{"formula": "reaction CH4* → CH3* + H* on Si-terminated tetragonal MoSi2(112) precovered with 6.5 CH3 per nm²", "case": "slab cell with a surface area of 1.24 nm²", "xc": "harmonic transition-state theory on rev-vdW-DF2", "remark": "this method missed its lab check on clean surfaces' barriers; the surface itself rearranges; the layer rearranges into a higher form than its reference, and a lower one may exist; an adsorbed state may be short-lived; the layer has a lower arrangement that the search missed; may include a further rebuilding of the surface", "log₁₀(k_−1/s⁻¹), reverse step, per site with θ = 1 for each reacting adsorbate, T = 300 °C": 1.6}
{"formula": "reaction SiH3CH3* → CH3* + SiH3* on Si-terminated Mo3Si(110) precovered with 7.4 CH3 per nm²", "case": "slab cell with a surface area of 1.35 nm²", "xc": "harmonic transition-state theory on rev-vdW-DF2", "remark": "this method missed its lab check on clean surfaces' barriers; the layer rearranges into a lower form than its reference; the layer has a lower arrangement that the search missed; the layer rearranges into a higher form than its reference, and a lower one may exist", "log₁₀(k_−1/s⁻¹), reverse step, per site with θ = 1 for each reacting adsorbate, T = 300 °C": 10.4}